First-principles data

formula  symmetry  system  theory  result
NpRh2Ge2  I4/mmm  +1% biaxial strain in the (110) plane  AM05  magnetization M 0.82 Bohr magnetons per atom
O8VW3  Pmmn, no. 59  -  LDA  density of states within about 0.4 eV of the Fermi energy 0.351 states/eV per atom